DFT results

DFT-PBEsol run on HfW2TiSi4 in #6, (001) plane strained biaxially by -0.5% finished: density of states within about 0.2 eV of the Fermi energy = 0.361 states/eV per atom, elastic strain energy = 0.920 meV atom⁻¹, mean biaxial stress (tension positive) = -1.683 GPa
WC run on hexagonal tantalum disilicide, (11-20) plane strained biaxially by -2.25% finished: density of states within about 0.2 eV of the Fermi energy = 0.315 states/eV per atom
GFN1-xTB (tight binding) run on Si4C3Ge in #25 finished: density of states within about 0.2 eV of the Fermi energy = 0.139 states/eV per atom
rev-vdW-DF2 run on TiSe2, sheet finished: density of states within about 0.2 eV of the Fermi energy = 0.299 states/eV per atom
vdW-DF-cx run on Mo2AuGa in #123 finished: density of states within about 0.2 eV of the Fermi energy = 0.631 states/eV per atom, mean Fermi velocity ⟨vF⟩ = 4.072 10⁵ m/s
revPBE run on InBP2 in #156, constrained to the GaBP2 lattice finished: density of states within about 0.2 eV of the Fermi energy = 0.123 states/eV per atom
revPBE run on Hf2CN in #166 finished: density of states within about 0.2 eV of the Fermi energy = 0.228 states/eV per atom, mean Fermi velocity ⟨vF⟩ = 8.900 10⁵ m/s
DFT-PBE run on L12 PtNi3, at 2 GPa finished: density of states within about 0.2 eV of the Fermi energy = 1.625 states/eV per atom, mean Fermi velocity ⟨vF⟩ = 2.522 10⁵ m/s, spin polarisation in the vicinity of the Fermi level = -66.34 %, highest spin moment of any atom = 0.712 Bohr magnetons, Drude ħω_p (rms average over x, y and z) = 6.441 eV, orientationally averaged ρλ figure of merit = 4.912 10⁻¹⁶ Ω m²
DFT-PBE run on NbW2 in #139 finished: density of states within about 0.2 eV of the Fermi energy = 0.396 states/eV per atom, mean Fermi velocity ⟨vF⟩ = 7.974 10⁵ m/s, arithmetic mean of the Voigt and Reuss shear moduli = 114.3 GPa, polycrystalline Young's modulus (Hill) = 298.4 GPa, C11 = 438.4 GPa, C12 = 166.8 GPa
PBE+D3(BJ) run on HfPtSe3Te in #156, (0001) plane strained biaxially by +2%, remaining dimensions unchanged finished: density of states within about 0.2 eV of the Fermi energy = 0.192 states/eV per atom, elastic strain energy = 8.763 meV atom⁻¹, mean biaxial stress (tension positive) = 2.909 GPa
LAK run on rock-salt titanium(IV) carbide in #225, (001) plane strained biaxially by +1.5% finished: density of states within about 0.2 eV of the Fermi energy = 0.122 states/eV per atom, elastic strain energy = 8.865 meV atom⁻¹, mean biaxial stress (tension positive) = 8.643 GPa
DFT-r2SCAN run on Sr2TiNbO6 in #123, +3% shear, axes [110] and [001] finished: density of states within about 0.2 eV of the Fermi energy = 0.197 states/eV per atom, elastic strain energy = 3.281 meV atom⁻¹, shearing stress (τ) = 2.786 GPa
DFT-PBE run on ZrTaSiGe in #25, (010) plane strained biaxially by +0.5% finished: density of states within about 0.2 eV of the Fermi energy = 0.420 states/eV per atom
DFT-r2SCAN run on SrZrNi4P4 in #12, at 3 GPa finished: density of states within about 0.2 eV of the Fermi energy = 0.303 states/eV per atom
DFT-PBE run on WC-type vanadium(IV) carbide finished: density of states within about 0.2 eV of the Fermi energy = 0.603 states/eV per atom, mean Fermi velocity ⟨vF⟩ = 2.938 10⁵ m/s, spin polarisation in the vicinity of the Fermi level = -6.13 %, highest spin moment of any atom = 0.509 Bohr magnetons
WC run on NiSc in #221, (001) plane strained biaxially by +3% (remark: doubtful: the k-mesh, or the interpolation on it, may be too coarse) finished: density of states within about 0.2 eV of the Fermi energy = 0.703 states/eV per atom